Computed values

Formula  Case  Method  Remark  Result
silicon (100)-(2×1) surface, dimer dangling bonds each saturated by one H  reaction Si-H* + HfCl4 → Si-Cl* + HfHCl3 (ligand's swap with surface hydrogen), cell cross-section 1.18 nm² parallel to the surface  transition-state theory on HSE06-D3(BJ)//r²SCAN+rVV10  not checked against measurements; the products lie above the transition state  decadic logarithm of the rate per available site in 1/s, from the gas phase over the barrier, at 1 Torr and 100 °C -6.2; decadic logarithm of the rate per available site in 1/s, from the gas phase over the barrier, at 1 Torr and 200 °C -4.8; decadic logarithm of the rate per available site in 1/s, from the gas phase over the barrier, at 1 Torr and 300 °C -3.8; decadic logarithm of the rate per available site in 1/s, from the gas phase over the barrier, at 1 Torr and 400 °C -3.1; log10 of the rate coefficient in s⁻¹ for crossing the barrier out of the adsorbed state at 100 °C -2.7; log10 of the rate coefficient in s⁻¹ for crossing the barrier out of the adsorbed state at 200 °C 0.4
amorphous SiO₂ (4.1 OH/nm²)  etch step (*O)3Si(OH) + HF(g) → (*O)3SiF + H2O(g) (HF replacing OH, with a neighbouring group of the surface as the proton's relay), initial d(Si–O) = 1.60, 1.63, 1.64, 1.64 Å at one Si site, 1.45 nm² supercell  transition-state theory on ωB97M-V//r²SCAN+rVV10  r2SCAN+rVV10 missed its lab check on barriers; one patch of a glass that a learned potential made; one site of one small amorphous model; the surface is metastable, as it has a lower form  log10 of the rate in s⁻¹ at which a free site reacts over the barrier with the gas at 1 Torr, 25 °C -15.2; log10 of the rate in s⁻¹ at which a free site reacts over the barrier with the gas at 1 Torr, 250 °C -8.0; log10 of the rate in s⁻¹ at which a free site reacts over the barrier with the gas at 1 Torr, 600 °C -4.3; log10 of the unimolecular rate constant in s⁻¹ at 25 °C, adsorbed state to transition state -13.5; log10 of the unimolecular rate constant in s⁻¹ at 250 °C, adsorbed state to transition state -2.7; log10 of the unimolecular rate constant in s⁻¹ at 600 °C, adsorbed state to transition state 3.1